Relaxed structures from a DFT study of interstitial H near the interface of amorphous HfO2 on amorphous In2O3

They can include metastable forms and reference structures, such as a clean host or a free molecule. Learned potentials proposed many of the starting structures, and made any amorphous part.

A periodic cell (HHf40In52O158, net moment 1 μB), relaxed in r2SCAN:
251
Lattice="11 0 0 0 11 0 0 0 26.2338" pbc="T T T"
O 10.877 9.501 0
Hf 7.723 8.141 0.214
Hf 5.649 5.447 0.321
O 9.53 7.156 0.268
O 5.832 9.47 0.277
O 10.976 4.584 0.414
In 1.831 5.673 0.509
O 3.939 6.408 0.499
O 1.046 0.837 0.587
In 9.823 0.24 0.665
O 7.711 0.902 0.764
O 2.701 3.676 0.998
O 2.775 9.669 1.123
In 5.707 0.344 1.414
In 0.738 2.915 1.427
In 4.291 8.267 1.352
O 3.759 1.274 1.606
O 6.531 7.147 1.603
O 8.675 9.376 1.637
O 9.884 2.004 1.928
In 10.755 8.315 1.869
In 7.898 2.877 2.046
O 1.536 7.198 2.035
O 5.593 4.593 2.108
In 2.107 0.147 2.464
O 6.085 2.015 2.662
In 4.193 3.068 2.695
O 0.965 4.707 2.908
O 0.212 10.144 3.055
O 8.184 4.701 3.17
O 1.325 1.936 3.314
In 7.52 9.252 3.317
O 5.623 10.179 3.25
O 4.319 7.445 3.357
In 6.312 6.045 3.459
In 10.13 5.361 3.592
In 2.378 6.411 3.739
O 10.009 7.465 3.694
In 10.258 1.466 3.978
O 8.228 2.003 4.091
O 3.497 4.515 4.151
O 7.114 7.651 4.469
O 2.695 10.548 4.498
In 6.331 0.954 4.603
In 1.59 3.578 4.648
O 4.333 2.006 4.655
In 4.267 9.034 4.82
O 10.409 3.458 4.892
In 0.798 9.571 5.027
O 7.92 10.455 4.953
O 2.266 8.027 5.203
In 8.135 3.74 5.303
O 6.323 5.086 5.4
O 1.293 5.586 5.522
In 8.901 7.571 5.586
O 10.727 0.458 5.719
O 9.198 5.551 5.678
In 4.768 3.709 5.832
In 3.22 0.856 6.129
O 6.683 2.462 6.219
O 5.115 10.686 6.174
O 1.855 2.542 6.441
O 10.363 8.857 6.471
O 4.606 7.912 6.639
In 9.006 10.548 6.69
In 10.777 4.825 6.847
In 2.629 6.707 6.908
O 4.134 5.181 7.237
In 5.978 6.333 7.202
O 7.576 7.912 7.181
O 4.223 2.307 7.492
In 0.359 1.583 7.573
O 1.894 10.855 7.59
O 9.839 3.104 7.673
In 6.069 1.435 7.921
In 5.744 9.353 7.859
O 1.515 4.959 8.105
O 7.426 10.794 8.111
O 10.154 0.078 8.432
O 1.593 7.657 8.428
O 9.845 5.976 8.493
In 0.426 9.335 8.537
In 2.977 3.61 8.55
O 7.223 5.15 8.606
In 8.204 7.208 9.083
O 5.943 7.675 9.122
O 4.726 10.944 9.075
O 1.606 2.082 9.431
In 9.058 3.96 9.423
In 2.716 0.264 9.557
In 0.662 6.13 9.569
O 9.647 8.77 9.656
O 6.492 2.297 9.752
In 8.684 10.816 10.03
O 4.07 4.247 10.15
In 6.092 4.365 10.193
O 1.449 9.892 10.416
O 10.767 4.474 10.531
O 9.425 1.83 10.638
In 5.642 0.743 10.909
O 6.739 9.952 10.865
In 0.429 2.607 11.197
O 7.972 7.28 11.198
In 5.741 7.959 11.199
O 7.956 4.251 11.266
O 3.634 7.378 11.317
O 0.63 7.004 11.43
O 3.6 0.905 11.608
O 5.828 5.837 11.735
In 9.793 8.192 11.741
In 2.042 8.54 11.905
O 2.005 4.161 11.977
In 3.765 5.37 11.983
O 9.083 10.209 12.076
H 3.497 0.166 12.236
In 8.347 2.537 12.412
O 6.785 1.151 12.54
In 0.297 5.298 12.773
In 7.738 5.803 12.752
O 0.976 1.419 12.906
O 10.263 3.531 12.993
O 4.604 3.671 13.152
O 5.867 8.662 13.219
O 0.25 8.946 13.214
In 2.899 2.541 13.275
O 9.601 6.699 13.336
In 7.246 10.226 13.255
O 3.175 9.236 13.513
In 10.413 10.836 13.535
O 9.223 1.486 14.067
O 7.273 3.529 14.131
O 4.056 6.094 14.193
O 1.56 3.827 14.494
O 0.921 6.374 14.524
O 3.621 1.084 14.633
O 6.843 6.037 14.606
Hf 0.064 2.557 14.73
Hf 4.529 8.142 14.739
Hf 5.478 4.364 14.813
O 8.915 9.305 14.777
In 2.228 10.486 14.872
Hf 10.522 7.811 14.977
O 6.917 0.332 15.173
O 0.455 0.485 15.277
Hf 2.48 5.501 15.536
Hf 7.919 2.238 15.614
O 9.647 3.633 15.69
O 1.133 8.786 15.695
O 3.647 3.882 15.949
O 6.156 8.413 15.871
O 3.872 9.785 16.056
Hf 4.939 0.655 16.188
O 5.91 2.64 16.227
O 9.326 6.533 16.249
O 3.334 7.229 16.321
Hf 7.204 6.877 16.453
Hf 8.169 10.151 16.562
O 9.116 0.944 16.65
O 0.853 2.418 16.714
O 5.728 5.427 16.718
O 10.167 9.721 17.178
Hf 9.396 4.738 17.318
O 1.745 5.081 17.37
Hf 2.249 8.541 17.377
Hf 0.058 0.687 17.509
O 8.007 3.264 17.504
O 6.254 10.722 17.484
O 3.701 1.214 17.643
Hf 2.559 3.111 17.646
O 7.967 8.408 17.728
O 1.667 10.459 17.809
Hf 6.231 4.043 18.013
O 0.66 7.499 18.133
O 7.68 5.662 18.252
O 4.396 3.482 18.56
O 10.611 4.466 18.813
Hf 9.974 8.641 18.875
O 8.417 10.432 18.906
O 1.495 1.631 19.033
O 10.058 1.58 19.105
Hf 6.554 9.7 19.143
O 3.179 9.027 19.193
O 5.864 7.838 19.34
Hf 2.946 0.157 19.374
Hf 1.215 5.827 19.368
O 2.12 3.885 19.627
O 3.16 6.243 19.592
O 9.049 7.215 19.942
O 4.965 10.733 19.926
O 6.145 4.487 20.09
Hf 0.239 2.929 20.156
Hf 7.159 6.416 20.224
O 10.539 9.946 20.269
Hf 8.912 0.634 20.48
Hf 4.092 3.686 20.525
Hf 4.035 7.67 20.495
O 7.196 1.822 20.633
O 0.501 7.445 20.625
O 3.691 1.72 20.793
O 7.145 10.254 21.113
O 0.3 4.925 21.194
O 1.969 10.744 21.229
O 8.44 5.145 21.308
O 9.574 2.518 21.394
O 5.491 6.673 21.499
Hf 5.614 0.796 21.556
Hf 0.874 9.103 21.738
Hf 9.911 6.541 21.843
Hf 7.458 3.509 21.864
O 1.093 2.472 22.01
O 3.192 4.724 21.989
O 7.803 7.607 22.02
O 2.802 8.067 22.033
O 5.372 2.877 22.173
O 9.318 0.135 22.413
O 10.027 8.537 22.64
Hf 2.469 1.065 22.834
O 4.266 10.939 22.755
Hf 8.047 9.564 22.902
Hf 1.324 4.45 23.023
O 6.465 4.804 23.21
O 0.686 6.482 23.191
Hf 10.231 1.798 23.322
Hf 6.468 6.826 23.376
O 6.792 0.342 23.568
O 8.208 2.808 23.561
Hf 4.447 4.396 23.617
O 6.161 8.85 23.663
O 0.811 0.603 23.84
O 2.995 2.824 23.823
O 1.18 9.051 23.817
O 9.258 6.284 23.899
O 4.549 6.443 23.938
O 10.765 3.667 24.02
Hf 2.633 7.317 23.997
O 2.498 5.23 24.523
Hf 5.032 10.315 24.559
Hf 10.484 7.881 24.681
O 8.595 9.016 24.805
O 3.135 0.431 24.879
O 3.536 8.908 24.935
O 9.359 1.15 25.063
Hf 7.42 1.775 25.124
In 9.393 4.755 25.332
O 6.917 6.561 25.391
O 4.987 3.868 25.502
O 5.473 1.132 25.614
O 1.289 7.382 25.602
Hf 1.781 10.091 25.567
In 3.534 2.244 25.885
O 7.792 3.659 26.22

A periodic cell (HHf40In52O158, charge +1), relaxed in r2SCAN:
251
Lattice="11 0 0 0 11 0 0 0 26.2338" pbc="T T T"
O 10.89 9.505 0.031
Hf 7.714 8.175 0.218
O 5.863 9.491 0.248
Hf 5.57 5.507 0.324
O 9.522 7.151 0.255
O 10.995 4.589 0.431
O 3.888 6.486 0.537
In 9.841 0.252 0.622
O 1.084 0.834 0.579
In 1.806 5.716 0.609
O 7.742 0.891 0.74
O 2.729 3.697 0.999
O 2.819 9.672 1.15
In 5.744 0.358 1.388
In 0.777 2.919 1.425
In 4.367 8.309 1.454
O 3.791 1.281 1.593
O 6.505 7.229 1.671
O 8.68 9.343 1.674
O 9.925 1.992 1.888
In 10.718 8.335 1.92
In 7.946 2.865 2.041
O 5.579 4.624 2.097
O 1.497 7.252 2.115
In 2.147 0.153 2.474
O 6.111 2.028 2.644
In 4.2 3.072 2.698
O 1.027 4.746 2.912
O 8.248 4.699 3.084
O 0.211 10.186 3.085
O 5.627 10.133 3.19
O 1.385 1.946 3.299
In 7.487 9.133 3.329
O 4.266 7.463 3.412
In 6.477 5.935 3.466
In 10.163 5.324 3.625
O 10.003 7.441 3.745
In 2.367 6.421 3.807
In 10.304 1.395 3.909
O 8.269 1.953 4.072
O 3.511 4.49 4.184
In 6.353 0.913 4.547
O 7.146 7.558 4.539
O 2.695 10.52 4.499
O 4.345 1.963 4.633
In 1.588 3.581 4.677
O 10.441 3.396 4.767
In 4.247 9.008 4.86
O 7.917 10.396 4.913
In 0.81 9.557 5.046
O 2.244 8.014 5.31
O 6.412 4.98 5.411
In 8.295 3.564 5.462
O 1.286 5.556 5.583
O 10.738 0.438 5.693
O 9.238 5.461 5.695
In 8.953 7.489 5.663
In 4.813 3.667 5.806
In 3.222 0.825 6.12
O 5.127 10.646 6.131
O 6.7 2.361 6.188
O 1.847 2.524 6.467
O 10.38 8.848 6.476
O 4.632 7.862 6.622
In 9.02 10.524 6.635
In 10.77 4.87 7.016
In 2.634 6.684 7.013
In 6.012 6.277 7.144
O 4.176 5.13 7.241
O 7.589 7.823 7.235
O 4.238 2.268 7.445
O 9.655 3.025 7.418
In 0.341 1.519 7.539
O 1.896 10.819 7.577
In 6.027 1.287 7.82
In 5.774 9.261 7.863
O 7.438 10.714 8.014
O 1.57 4.972 8.149
O 10.161 6.451 8.274
O 10.157 0.013 8.401
In 2.945 3.521 8.475
O 7.306 5.071 8.569
In 0.379 9.165 8.576
O 1.777 7.638 8.661
O 4.721 10.869 8.948
In 8.338 7.046 9.064
O 5.809 7.523 9.063
In 8.697 3.374 9.314
O 1.525 2.073 9.373
In 2.681 0.234 9.554
O 6.658 2.281 9.564
In 0.703 5.997 9.739
O 9.595 8.766 9.726
O 10.419 4.307 9.947
In 8.674 10.718 9.98
O 4.038 4.024 10.146
In 6.032 4.371 10.111
O 1.352 9.91 10.452
O 9.364 1.716 10.639
O 6.769 9.903 10.636
In 5.654 0.662 10.794
In 0.362 2.849 11.067
O 7.919 7.162 11.132
In 5.805 7.91 11.071
O 3.67 0.859 11.314
O 7.806 4.145 11.272
O 1.621 4.696 11.484
O 0.453 7.107 11.486
O 5.698 5.779 11.659
O 3.667 7.389 11.838
In 9.637 8.197 11.839
In 3.629 5.197 11.897
In 1.938 8.579 11.92
O 9.03 10.237 12.109
In 8.285 2.499 12.412
O 6.722 1.103 12.488
O 1.024 1.58 12.735
In 7.625 5.712 12.736
O 10.217 3.617 12.843
In 3.147 1.967 12.957
In 0.187 5.473 12.982
O 5.895 8.688 13.01
O 4.466 3.495 13.075
O 0.134 8.998 13.342
In 7.232 10.249 13.338
In 10.565 10.994 13.289
O 9.417 6.701 13.387
O 3.066 9.136 13.618
O 9.274 1.534 14.03
O 3.816 5.775 14.042
Hf 4.426 7.729 14.083
O 7.226 3.585 14.171
O 1.478 4.04 14.242
O 6.413 6.176 14.414
Hf 0.123 2.661 14.606
O 3.738 0.948 14.652
Hf 5.296 4.266 14.779
O 0.681 6.465 14.809
O 8.605 9.22 14.779
In 2.304 10.442 14.994
O 0.544 0.575 15.141
O 6.939 0.397 15.201
Hf 10.39 8.039 15.184
Hf 2.339 5.504 15.536
Hf 7.957 2.264 15.613
O 5.687 8.393 15.596
O 9.685 3.662 15.658
O 1.135 8.912 15.8
O 3.545 3.837 15.927
O 3.277 7.279 16.024
O 5.898 2.665 16.246
O 9.062 6.528 16.173
H 5.107 8.9 16.213
Hf 4.941 0.725 16.315
Hf 7.034 6.907 16.333
O 3.788 9.938 16.515
O 9.219 0.903 16.628
O 0.924 2.52 16.602
O 5.677 5.385 16.63
Hf 8.152 10.166 16.576
O 9.919 9.131 16.983
Hf 9.352 4.81 17.275
Hf 2.366 8.553 17.347
O 1.795 5.125 17.423
Hf 0.133 0.886 17.463
O 8.027 3.292 17.476
O 7.322 8.498 17.506
O 6.336 10.93 17.558
O 3.641 1.3 17.707
Hf 2.579 3.17 17.694
Hf 6.239 4.078 17.997
O 1.365 10.373 18.023
O 0.762 7.476 18.13
O 7.588 5.728 18.188
O 4.4 3.583 18.557
O 10.601 4.531 18.763
O 8.556 10.27 18.843
O 1.472 1.719 18.977
Hf 10.22 8.686 18.982
O 10.052 1.624 19.056
Hf 6.569 9.718 19.133
O 3.148 9.041 19.243
Hf 2.909 0.164 19.398
Hf 1.243 5.867 19.376
O 5.816 7.91 19.462
O 3.188 6.28 19.623
O 2.123 3.927 19.666
O 9.021 7.357 19.809
O 4.95 10.749 19.912
Hf 0.214 3.002 20.147
O 6.173 4.521 20.077
Hf 7.149 6.469 20.212
Hf 8.944 0.615 20.445
O 10.562 10.056 20.399
Hf 4.104 3.733 20.537
O 7.212 1.836 20.592
O 0.462 7.566 20.608
Hf 4.03 7.704 20.568
O 3.683 1.756 20.768
O 7.195 10.286 21.055
O 0.289 5.002 21.175
O 1.994 10.785 21.241
O 8.459 5.203 21.257
O 9.575 2.545 21.35
Hf 5.621 0.828 21.524
O 5.501 6.66 21.542
Hf 7.477 3.537 21.816
Hf 0.895 9.174 21.829
Hf 9.894 6.612 21.854
O 1.092 2.537 21.994
O 3.203 4.763 21.999
O 7.829 7.634 21.986
O 5.387 2.907 22.136
O 2.779 8.087 22.097
O 9.279 0.199 22.404
O 10.025 8.592 22.678
O 4.275 10.984 22.742
Hf 2.483 1.122 22.835
Hf 8.044 9.611 22.904
Hf 1.317 4.506 23.024
O 6.496 4.808 23.207
O 0.643 6.521 23.203
Hf 10.233 1.842 23.291
Hf 6.532 6.822 23.393
O 6.793 0.343 23.535
O 8.204 2.8 23.506
Hf 4.464 4.431 23.619
O 6.168 8.855 23.63
O 0.806 0.619 23.767
O 3.02 2.856 23.828
O 9.197 6.324 23.883
O 1.183 9.067 23.884
O 10.75 3.719 24.006
O 4.601 6.455 24.009
Hf 2.655 7.333 24.063
O 2.504 5.259 24.511
Hf 5.047 10.335 24.537
Hf 10.483 7.908 24.71
O 8.587 9.053 24.819
O 3.135 0.452 24.873
O 3.557 8.937 24.944
O 9.384 1.175 25.033
Hf 7.448 1.806 25.106
In 9.407 4.812 25.36
O 6.911 6.575 25.44
O 4.997 3.904 25.509
O 5.496 1.155 25.589
O 1.284 7.374 25.632
Hf 1.819 10.104 25.619
In 3.563 2.264 25.883
O 7.854 3.627 26.196

A periodic cell (HHf40In52O158, charge -1), relaxed in r2SCAN:
251
Lattice="11 0 0 0 11 0 0 0 26.2338" pbc="T T T"
O 10.896 9.494 0.011
O 9.527 7.128 0.225
Hf 7.711 8.171 0.215
O 5.898 9.492 0.183
Hf 5.525 5.556 0.311
O 0.015 4.587 0.407
O 3.859 6.55 0.528
In 9.857 0.248 0.627
O 1.089 0.832 0.556
O 7.759 0.863 0.719
In 1.799 5.735 0.679
O 2.737 3.705 0.982
O 2.836 9.681 1.126
In 5.758 0.355 1.364
In 0.785 2.921 1.414
In 4.402 8.348 1.529
O 3.801 1.285 1.571
O 6.462 7.237 1.633
O 8.683 9.315 1.662
O 9.921 2.002 1.871
In 10.722 8.349 1.933
In 7.95 2.906 2.037
O 5.567 4.632 2.061
O 1.513 7.296 2.137
In 2.156 0.156 2.466
O 6.127 2.021 2.612
In 4.209 3.074 2.691
O 1.039 4.773 2.887
O 8.263 4.802 2.918
O 5.568 10.039 3.075
O 0.2 10.214 3.056
O 1.388 1.957 3.274
In 7.477 9.16 3.329
O 4.281 7.415 3.445
In 6.472 5.934 3.453
In 10.15 5.325 3.604
O 10.037 7.45 3.749
In 2.364 6.431 3.835
In 10.29 1.415 3.9
O 8.262 2.044 4.072
O 3.519 4.478 4.18
O 7.16 7.563 4.512
O 2.692 10.522 4.474
In 6.362 0.959 4.551
O 4.372 1.955 4.619
O 10.455 3.415 4.739
In 1.596 3.584 4.666
In 4.234 8.992 4.871
O 7.906 10.464 4.873
In 0.8 9.573 5.037
O 2.239 8.031 5.327
O 6.436 4.961 5.39
In 8.323 3.553 5.565
O 1.314 5.555 5.59
O 10.722 0.454 5.681
O 9.247 5.466 5.673
In 8.963 7.496 5.651
In 4.817 3.664 5.811
In 3.229 0.814 6.114
O 5.127 10.621 6.107
O 6.708 2.353 6.223
O 1.861 2.519 6.449
O 10.374 8.864 6.478
O 4.628 7.834 6.633
In 9.005 10.528 6.634
In 10.792 4.902 7.007
In 2.656 6.694 7.036
In 6.033 6.262 7.133
O 7.586 7.828 7.212
O 4.196 5.115 7.261
O 4.242 2.25 7.448
O 9.668 3.058 7.417
In 0.351 1.526 7.532
O 1.896 10.815 7.579
In 5.764 9.254 7.843
In 6.035 1.286 7.856
O 7.436 10.696 8.044
O 1.583 4.976 8.164
O 10.163 6.461 8.276
O 10.154 0.034 8.401
In 2.963 3.521 8.482
O 7.329 5.075 8.574
In 0.389 9.184 8.564
O 1.79 7.65 8.69
O 4.737 10.853 8.975
In 8.333 7.072 9.059
O 5.859 7.537 9.079
In 8.718 3.393 9.328
O 1.536 2.08 9.38
In 2.69 0.236 9.557
O 6.668 2.291 9.596
In 0.706 6.016 9.74
O 9.601 8.776 9.728
O 10.424 4.336 9.996
In 8.682 10.733 9.983
In 6.048 4.383 10.112
O 4.053 4.012 10.167
O 1.337 9.936 10.476
O 9.386 1.734 10.663
In 5.66 0.695 10.819
O 6.786 9.931 10.761
In 0.382 2.852 11.071
O 7.932 7.183 11.147
In 5.811 7.929 11.084
O 3.67 0.84 11.344
O 7.815 4.161 11.302
O 1.64 4.692 11.515
O 0.475 7.111 11.504
O 5.708 5.791 11.669
In 9.662 8.206 11.832
In 3.647 5.197 11.902
O 3.68 7.39 11.86
In 1.962 8.59 11.904
O 9.063 10.247 12.116
In 8.302 2.507 12.424
O 6.724 1.134 12.527
In 7.641 5.74 12.732
O 1.036 1.587 12.763
O 10.232 3.62 12.875
In 3.162 1.974 12.965
In 0.202 5.475 12.982
O 4.493 3.494 13.095
O 5.913 8.656 13.051
In 10.6 0.005 13.268
In 7.241 10.245 13.291
O 9.44 6.716 13.402
O 0.144 9 13.367
O 3.075 9.13 13.631
O 9.289 1.528 14.047
O 3.836 5.767 14.06
Hf 4.43 7.725 14.092
O 7.239 3.57 14.21
O 1.498 4.029 14.263
O 6.44 6.153 14.433
Hf 0.137 2.656 14.612
O 3.745 0.945 14.667
Hf 5.32 4.256 14.787
O 0.693 6.451 14.828
O 8.591 9.19 14.783
In 2.307 10.437 14.994
O 6.946 0.382 15.207
O 0.549 0.566 15.165
Hf 10.4 8.029 15.172
Hf 2.354 5.489 15.541
Hf 7.969 2.241 15.62
O 5.687 8.366 15.627
O 9.7 3.645 15.68
O 1.148 8.901 15.809
O 3.563 3.823 15.941
O 3.285 7.264 16.042
O 9.074 6.509 16.182
H 5.111 8.872 16.246
Hf 4.956 0.71 16.312
O 5.908 2.645 16.269
Hf 7.047 6.89 16.338
O 3.791 9.928 16.523
O 9.227 0.877 16.639
O 0.938 2.511 16.616
O 5.686 5.374 16.648
Hf 8.156 10.144 16.563
O 9.931 9.117 16.978
Hf 9.364 4.796 17.281
Hf 2.376 8.54 17.349
O 1.813 5.11 17.431
Hf 0.146 0.867 17.455
O 8.04 3.274 17.489
O 7.344 8.479 17.515
O 6.342 10.903 17.559
O 3.656 1.283 17.714
Hf 2.596 3.154 17.695
Hf 6.253 4.059 18.002
O 1.367 10.354 18.039
O 0.773 7.46 18.133
O 7.6 5.711 18.196
O 4.417 3.56 18.565
O 10.617 4.518 18.766
O 8.572 10.254 18.841
O 1.488 1.7 18.982
Hf 10.234 8.675 18.975
O 10.069 1.611 19.051
Hf 6.586 9.7 19.13
O 3.16 9.026 19.251
Hf 2.925 0.147 19.4
Hf 1.26 5.853 19.377
O 5.826 7.893 19.461
O 3.203 6.273 19.62
O 2.141 3.912 19.666
O 9.039 7.342 19.799
O 4.967 10.729 19.916
Hf 0.234 2.986 20.143
O 6.185 4.506 20.082
Hf 7.162 6.455 20.213
Hf 8.961 0.6 20.436
O 10.574 10.04 20.398
Hf 4.122 3.706 20.541
O 7.227 1.82 20.576
O 0.479 7.553 20.609
Hf 4.044 7.689 20.577
O 3.691 1.735 20.772
O 7.215 10.271 21.045
O 0.308 4.989 21.17
O 8.478 5.186 21.243
O 2.005 10.767 21.24
O 9.591 2.533 21.339
Hf 5.646 0.804 21.532
O 5.517 6.648 21.547
Hf 7.494 3.519 21.803
Hf 9.907 6.598 21.85
Hf 0.909 9.157 21.832
O 1.107 2.525 21.988
O 3.222 4.751 21.985
O 7.846 7.622 21.967
O 5.406 2.881 22.131
O 2.789 8.059 22.105
O 9.294 0.188 22.394
O 10.038 8.581 22.67
O 4.282 10.964 22.728
Hf 2.504 1.11 22.831
Hf 8.056 9.599 22.895
Hf 1.329 4.494 23.023
O 6.512 4.794 23.184
O 0.636 6.502 23.207
Hf 10.246 1.833 23.287
Hf 6.574 6.804 23.397
O 6.8 0.324 23.503
O 8.214 2.764 23.481
Hf 4.479 4.428 23.614
O 6.176 8.837 23.595
O 0.821 0.604 23.754
O 3.033 2.85 23.814
O 9.178 6.315 23.857
O 1.192 9.048 23.884
O 10.752 3.714 23.992
O 4.638 6.444 24.033
Hf 2.67 7.321 24.085
O 2.534 5.25 24.48
Hf 5.064 10.316 24.531
Hf 10.49 7.899 24.709
O 8.586 9.033 24.802
O 3.151 0.453 24.86
O 3.564 8.942 24.918
O 9.405 1.151 25.018
Hf 7.471 1.797 25.107
In 9.412 4.835 25.372
O 6.935 6.548 25.436
O 5.006 3.916 25.501
O 5.513 1.158 25.561
O 1.285 7.345 25.628
Hf 1.83 10.11 25.613
In 3.58 2.269 25.875
O 7.89 3.589 26.159

A periodic cell (HHf40In52O158, charge -1), relaxed in r2SCAN:
251
Lattice="11 0 0 0 11 0 0 0 26.2338" pbc="T T T"
O 10.895 9.495 0.01
O 9.526 7.128 0.225
Hf 7.71 8.171 0.217
O 5.899 9.492 0.179
Hf 5.526 5.553 0.316
O 0.019 4.589 0.413
O 3.862 6.55 0.534
In 9.857 0.25 0.627
O 1.09 0.834 0.557
O 7.759 0.864 0.719
In 1.801 5.74 0.688
O 2.74 3.708 0.98
O 2.839 9.685 1.119
In 5.759 0.353 1.365
In 0.79 2.921 1.414
In 4.403 8.351 1.537
O 3.805 1.288 1.571
O 6.464 7.233 1.632
O 8.684 9.316 1.662
O 9.923 2.003 1.871
In 10.727 8.353 1.933
In 7.953 2.908 2.042
O 5.575 4.625 2.063
O 1.524 7.308 2.139
In 2.161 0.156 2.465
O 6.133 2.014 2.617
In 4.213 3.071 2.697
O 1.052 4.783 2.889
O 8.269 4.806 2.914
O 5.558 10.019 3.061
O 0.205 10.218 3.058
O 1.397 1.961 3.272
In 7.477 9.165 3.329
In 6.477 5.936 3.454
O 4.289 7.408 3.451
In 10.157 5.324 3.601
O 10.049 7.449 3.746
In 2.369 6.434 3.839
In 10.297 1.416 3.899
O 8.27 2.052 4.076
O 3.527 4.478 4.184
O 7.173 7.564 4.508
O 2.702 10.528 4.476
In 6.374 0.97 4.561
O 4.385 1.959 4.625
O 10.463 3.417 4.729
In 1.602 3.587 4.67
In 4.243 8.994 4.872
O 7.913 10.47 4.869
In 0.813 9.579 5.04
O 2.251 8.035 5.329
O 6.448 4.965 5.391
In 8.34 3.559 5.572
O 1.327 5.558 5.597
In 8.979 7.5 5.645
O 10.732 0.461 5.683
O 9.265 5.47 5.678
In 4.827 3.671 5.815
In 3.241 0.818 6.12
O 5.139 10.626 6.105
O 6.721 2.363 6.23
O 1.873 2.522 6.451
O 10.388 8.869 6.476
O 4.644 7.841 6.637
In 9.018 10.531 6.632
In 10.809 4.916 7.022
In 2.673 6.699 7.04
In 6.054 6.27 7.131
O 7.607 7.838 7.204
O 4.215 5.123 7.267
O 9.687 3.067 7.417
In 0.367 1.532 7.538
O 4.254 2.257 7.451
O 1.909 10.821 7.589
In 5.782 9.262 7.842
In 6.048 1.296 7.862
O 7.451 10.706 8.039
O 1.605 4.988 8.173
O 10.18 6.475 8.288
O 10.169 0.04 8.4
In 2.981 3.529 8.493
O 7.346 5.08 8.571
In 0.406 9.194 8.572
O 1.805 7.661 8.687
O 4.75 10.86 8.978
In 8.344 7.087 9.061
O 5.901 7.543 9.075
In 8.739 3.406 9.328
O 1.558 2.085 9.388
In 2.704 0.236 9.571
O 6.684 2.297 9.601
In 0.73 6.032 9.75
O 9.618 8.788 9.73
O 10.451 4.343 9.986
In 8.699 10.744 9.981
In 6.065 4.391 10.113
O 4.071 4.015 10.18
O 1.358 9.936 10.499
O 9.408 1.744 10.661
In 5.677 0.7 10.82
O 6.809 9.943 10.755
In 0.407 2.87 11.074
In 5.817 7.932 11.08
O 7.953 7.194 11.151
O 7.842 4.172 11.292
O 3.69 0.825 11.365
O 1.657 4.71 11.522
O 0.501 7.127 11.518
O 5.734 5.786 11.681
O 3.716 7.398 11.771
In 9.688 8.218 11.833
In 3.663 5.221 11.906
In 2.015 8.588 11.923
O 9.092 10.259 12.114
In 8.324 2.52 12.415
O 6.744 1.149 12.526
In 7.668 5.747 12.73
O 1.057 1.604 12.767
O 10.248 3.637 12.873
In 3.18 1.959 12.986
In 0.219 5.491 12.993
O 5.963 8.671 13.041
O 4.484 3.498 13.113
In 10.629 0.018 13.259
In 7.272 10.265 13.286
O 9.456 6.738 13.41
O 0.175 9.014 13.386
O 3.137 9.074 13.671
O 9.313 1.548 14.044
O 3.852 5.793 14.084
O 7.251 3.601 14.197
Hf 4.57 7.724 14.161
O 1.508 4.04 14.269
O 6.44 6.167 14.417
Hf 0.153 2.666 14.616
O 3.752 0.894 14.688
Hf 5.326 4.288 14.779
O 0.694 6.46 14.843
O 8.605 9.223 14.787
In 2.313 10.386 14.992
O 6.963 0.427 15.2
O 0.576 0.557 15.157
Hf 10.402 8.045 15.183
Hf 8.002 2.282 15.607
Hf 2.359 5.503 15.554
O 9.716 3.68 15.678
O 5.673 8.358 15.692
O 1.172 8.88 15.831
O 3.567 3.825 15.947
O 3.269 7.24 16.148
O 9.069 6.568 16.197
Hf 5.014 0.802 16.3
O 5.922 2.677 16.259
Hf 6.992 6.957 16.34
H 4.599 9.204 16.288
O 9.23 0.913 16.634
O 0.935 2.496 16.617
O 5.677 5.392 16.643
O 3.864 9.871 16.556
Hf 8.155 10.179 16.557
O 9.975 9.229 16.979
Hf 9.355 4.844 17.274
Hf 0.151 0.843 17.445
O 1.776 5.089 17.429
Hf 2.307 8.465 17.423
O 8.036 3.314 17.473
O 6.338 10.916 17.549
O 7.435 8.504 17.554
O 3.659 1.261 17.682
Hf 2.591 3.154 17.689
Hf 6.251 4.091 18.006
O 1.447 10.371 17.983
O 0.688 7.438 18.13
O 7.585 5.733 18.215
O 4.42 3.54 18.564
O 10.59 4.516 18.771
O 8.559 10.292 18.849
O 1.493 1.695 18.977
Hf 10.156 8.68 18.968
O 10.078 1.597 19.052
Hf 6.581 9.703 19.12
O 3.135 9.036 19.277
Hf 2.927 0.149 19.4
Hf 1.224 5.835 19.389
O 5.812 7.895 19.444
O 3.159 6.314 19.566
O 2.136 3.912 19.665
O 9.01 7.341 19.828
O 4.965 10.734 19.908
Hf 0.228 2.975 20.137
O 6.167 4.51 20.088
Hf 7.142 6.457 20.222
Hf 8.952 0.614 20.439
O 10.576 10.028 20.369
Hf 4.12 3.687 20.542
O 7.221 1.822 20.577
O 0.459 7.535 20.606
Hf 4.03 7.684 20.569
O 3.684 1.727 20.777
O 7.207 10.266 21.044
O 0.298 4.977 21.174
O 8.466 5.184 21.246
O 1.99 10.767 21.241
O 9.585 2.534 21.337
Hf 5.645 0.795 21.536
O 5.5 6.658 21.545
Hf 7.485 3.52 21.808
Hf 0.902 9.145 21.816
Hf 9.895 6.592 21.856
O 1.1 2.517 21.985
O 3.223 4.757 21.969
O 7.833 7.619 21.983
O 5.401 2.874 22.134
O 2.777 8.053 22.096
O 9.301 0.18 22.389
O 10.032 8.577 22.663
O 4.276 10.957 22.725
Hf 2.498 1.103 22.831
Hf 8.051 9.597 22.894
Hf 1.327 4.488 23.021
O 6.5 4.799 23.178
O 0.637 6.499 23.203
Hf 10.244 1.831 23.288
Hf 6.556 6.809 23.404
O 6.797 0.326 23.498
O 8.211 2.767 23.482
Hf 4.47 4.431 23.612
O 6.17 8.841 23.598
O 0.82 0.611 23.77
O 3.026 2.852 23.806
O 9.184 6.311 23.864
O 1.184 9.05 23.875
O 10.752 3.711 23.995
O 4.624 6.449 24.029
Hf 2.659 7.321 24.079
O 2.532 5.248 24.474
Hf 5.059 10.316 24.534
Hf 10.488 7.899 24.707
O 8.584 9.031 24.8
O 3.152 0.458 24.859
O 3.555 8.945 24.909
O 9.4 1.148 25.016
Hf 7.468 1.8 25.11
In 9.416 4.837 25.38
O 6.93 6.548 25.435
O 5.005 3.918 25.496
O 5.513 1.159 25.562
O 1.282 7.343 25.627
Hf 1.826 10.114 25.606
In 3.581 2.272 25.875
O 7.891 3.589 26.161
